DFT results

formula  space group  case  functional  remark  result
CeSiO4  I41/amd  (100) surface, 10.5 Å film  PBEsol  -  electron affinity (EA) 5.73 eV
CuIn2PSe2  I-4m2, no. 119  (100) face, film thickness 10.3 Å  r2SCAN  -  ionization potential (IP) 4.50 eV
Nb2CoNi3  P63/mmc  Fe substituting for Co, 1 in 6  PET-OMat-S (machine-learned potential)  -  energy of substitution 0.02 eV
FeNaO8S2  C2/m, no. 12  Co atom occupying a Fe lattice site (Co(Fe)), sublattice concentration 1/4  PBEsol  not the ground state  energy of substitution 1.16 eV
Pt4Si4Ti3  C2/m, no. 12  neutral Pt on the Ti site (Pt(Ti)) (13-fold site), 33-atom host supercell  r2SCAN  -  average outward relaxation of the first-neighbor shell around the defect 0.016 angstrom; maximum change in position of a host atom 0.191 angstrom
La4SbSe2Sn  P2/m, no. 10  neutral La vacancy defect (Vac(La)) (next to 1 Sb, 3 Se and 2 Sn), 32-atom host supercell  r2SCAN  -  density of states within about 0.4 eV of the Fermi energy 0.345 states/eV per atom
ScHfNi  -  (001) film, about 8 Å thick (on the ordered crystal's own axes), with Si for the outermost Sc  HSE06  -  workfunction 3.83 eV
nickel(II) selenide  P-3m1, no. 164  two-dimensional crystal, 2 ML  r2SCAN+rVV10  -  density of states within about 0.2 eV of the Fermi energy 0.820 states/eV per atom
CoSTe  -  B atom occupying a S lattice site (B(S)) in a sheet, sublattice concentration 1/12  r2SCAN  -  a-axis length 3.369 angstrom; vertical distance between the top and bottom atoms 2.838 angstrom; ⟨d_NN⟩ (dopant site, 3-fold coordination) 1.995 angstrom; areal strain based on area per atom 0.307 %
AsBi3Sc8Te4  R-3m, no. 166  S atom occupying a Te lattice site (S(Te)) (site 1 of 2), sublattice concentration 1/8  r2SCAN  -  a-axis length 8.288 angstrom; unit-cell parameter c 20.25 angstrom; ⟨d_NN⟩ (dopant site, 6-fold coordination) 2.919 angstrom; volume change per atom -1.751 %
Y2FeIrGa4  Amm2  (110) surface, 8.9 Å film  HISS  not the ground state  workfunction 3.86 eV
K2TeBr4I2  C2/m  -  PBEsol  -  speed of sound (shear waves, polycrystal) 0.910 km/s; Debye temperature derived from elastic moduli 92.34 K
Ca2ScBiO6  P21/c  -  SevenNet-l3i5+D3(BJ) (machine-learned potential)  -  Hill shear modulus 70.55 GPa; Hill Young's modulus E_H 181.0 GPa; ν_H 0.282; polycrystalline longitudinal sound velocity 6.509 km/s; speed of sound (shear waves, polycrystal) 3.584 km/s; Debye temperature derived from elastic moduli 505.7 K
Ti4WIn3  P4/mmm  neutral W-on-Ti antisite (12-fold site), 32-atom cell  HISS  -  density of states within about 0.4 eV of the Fermi energy 0.486 states/eV per atom
LaCu10In  Pmmm  -  vdW-DF-C09  -  density of states within about 0.4 eV of the Fermi energy 0.405 states/eV per atom
GaNTi2 MAX phase  -  Co atom occupying a Ga lattice site (Co(Ga)), sublattice concentration 1/8  PBEsol  -  energy of substitution 1.54 eV
In7Y  Fm-3m, no. 225  -  r2SCAN  -  a-axis length 9.366 angstrom
CaFeNiSi2  I-4m2, no. 119  Cr atom occupying a Fe lattice site (Cr(Fe)), sublattice concentration 1/5  PET-OMat-S (machine-learned potential)  -  energy of substitution 0.70 eV
Al3Co2Fe  P4/mmm, no. 123  (110) face, film thickness 4.0 Å  HSE06  -  magnetic moment 1.01 μB per atom
C54 titanium disilicide  -  Rh atom occupying a Ti lattice site (Rh(Ti)), sublattice concentration 1/12  r2SCAN  -  density of states within about 0.4 eV of the Fermi energy 0.321 states/eV per atom
As3GaIn7P5  P3m1, no. 156  neutral P vacancy defect (Vac(P)) (site 2 of 5), 48-atom host supercell  r2SCAN+rVV10  doubtful: the moment doesn't fit the electron count, so bands are partly filled on this k-mesh  total spin magnetic moment of the cell 0.875 Bohr magnetons; largest on-site spin moment 0.080 Bohr magnetons
Fe4Ge2Lu  P42/mnm, no. 136  (100) face, film thickness 3.5 Å  r2SCAN  -  theoretical E_g 0.00 eV
ZrWSi  Pnma  -  HSE06  doubtful: it includes the strain energy of another functional's geometry  ΔH_f -0.72 eV per atom
Pt3Rh2  I4/mmm, no. 139  -  AM05  -  density of states within about 0.2 eV of the Fermi energy 1.817 states/eV per atom